First-principles data

| Formula | Case | Theory | Remark | E_seg^FS (substitutional site in bulk Mo → most stable site on either fracture surface, negative = bound) [eV] |
|---|---|---|---|---|
| Ag at the Σ5 (001) twist grain boundary in bcc Mo | one solute atom per 0.99 nm² | DFT-r2SCAN | not checked against measurements | -2.56 |